DFT results

- GeSiO4 [Cmmm]: LDA total (electronic + ionic) dielectric constant 11.5